First-principles data

* α-cristobalite SiO2(101) with a single-silanol density of 4.9 nm⁻², band of the O-H stretch of weakly hydrogen-bonded OH bonded to Si (the lower in wavenumber of 2 such; 2 modes per cell) at the reacting site before the step O-H* + HfBr4 → O-HfBr3* + HBr, cell covering 1.6 square nanometres: rev-vdW-DF2 (remark: such values missed their lab check in r2SCAN+rVV10) intensity-weighted mean harmonic frequency 3539 cm-1
* adsorbate-free β-Si3N4(0001) surface, band of the rock of CH3 bonded to N (mixed with the antisymmetric N-C stretch of CH3 bonded to N; the 3rd highest in wavenumber of 3 such; one mode per cell) at the reacting site after the step SiMe3(NMe2) → SiMe3* + NMe2*, cell covering 1.5 square nanometres: r²SCAN+rVV10 (remark: such values missed their lab check in r2SCAN+rVV10; the product may have lower forms) harmonic frequency ω 1084 cm-1, harmonic frequency with H replaced by D 837 cm-1
* aminated monoclinic HfO2(001) with 3.8 bridging NH2 and 3.8 bridging OH per square nanometre, band of the rock of NH2 bonded to two Hf (2 modes per cell) at the reacting site before the step N-H* + MoO2Cl2 → N-MoO2Cl* + HCl, cell covering 1.1 square nanometres: r²SCAN+rVV10 (remark: such values missed their lab check in r2SCAN+rVV10) intensity-weighted mean harmonic frequency 583 cm-1
* hexagonal GaN, (F_{N}–Be_{Ga}) defect complex, charge +1, Cs symmetry, local vibrational mode: the 3rd highest of 5, in a phonon gap: HSE06 at r²SCAN's lattice (remark: its lab check passed, but had no case like this) harmonic frequency ω 467 cm-1